Simulation summary

| crystal | symmetry | theory | result |
|---|---|---|---|
| GaHg$_2$NaF$_8$ | P2/m | r²SCAN | electric field gradient V$_{zz}$ at Na -1.91 ×10²¹ V/m²; η$_Q$(Na) 0.83; absolute value of eQV_zz/h at the sodium nucleus 4.81 MHz; highest zero-field quadrupole resonance frequency of the Na nuclei 2.67 MHz; electric field gradient V$_{zz}$ at Ga 3.60 ×10²¹ V/m²; η$_Q$(Ga) 0.66 |
| ZnLaF$_5$ | C2/c | r²SCAN | electric field gradient V$_{zz}$ at La -6.09 ×10²¹ V/m²; η$_Q$(La) 0.35; absolute value of eQV_zz/h at the lanthanum nucleus 30.4 MHz; highest zero-field quadrupole resonance frequency of the La nuclei 6.42 MHz; electric field gradient V$_{zz}$ at Zn -4.82 ×10²¹ V/m²; η$_Q$(Zn) 0.55 |
| Pt$_2$PdTi$_5$ | P-4m2 | r²SCAN | electric field gradient V$_{zz}$ at Pd 15.4 ×10²¹ V/m²; η$_Q$(Pd) 0.00; absolute value of eQV_zz/h at the palladium nucleus 246 MHz; highest zero-field quadrupole resonance frequency of the Pd nuclei 73.7 MHz |
| Sr2ZnNi2(PO4)4 | P1 | r2SCAN+U | electric field gradient V$_{zz}$ at Zn 6.02 ×10²¹ V/m²; η$_Q$(Zn) 0.40; absolute value of eQV_zz/h at the zinc nucleus 17.7 MHz; highest zero-field quadrupole resonance frequency of the Zn nuclei 5.17 MHz |
| GaIn$_3$K$_2$I$_6$ | C2/m | r2SCAN+rVV10 | electric field gradient V$_{zz}$ at K 0.195 ×10²¹ V/m²; η$_Q$(K) 0.79; absolute value of eQV_zz/h at the potassium nucleus 0.284 MHz; highest zero-field quadrupole resonance frequency of the K nuclei 0.156 MHz; electric field gradient V$_{zz}$ at Ga -1.11 ×10²¹ V/m²; η$_Q$(Ga) 0.22 |
| HfAc$_3$Rb$_3$O$_8$ | R-3m | r²SCAN | electric field gradient V$_{zz}$ at Hf 17.8 ×10²¹ V/m²; η$_Q$(Hf) 0.00; absolute value of eQV_zz/h at the hafnium nucleus 1454 MHz; highest zero-field quadrupole resonance frequency of the Hf nuclei 312 MHz |
| RhNiFe$_2$ | Cmmm | r²SCAN | electric field gradient V$_{zz}$ at Rh -3.25 ×10²¹ V/m²; η$_Q$(Rh) 0.31 |
| IrAl$_2$In$_2$Ba$_5$O$_{13}$Cl | P6$_3$/mmc | r²SCAN | electric field gradient V$_{zz}$ at In 0.73 ×10²¹ V/m²; η$_Q$(In) 0.00; absolute value of eQV_zz/h at the indium nucleus 13.7 MHz; highest zero-field quadrupole resonance frequency of the In nuclei 2.28 MHz; electric field gradient V$_{zz}$ at Al -1.59 ×10²¹ V/m²; η$_Q$(Al) 0.00 |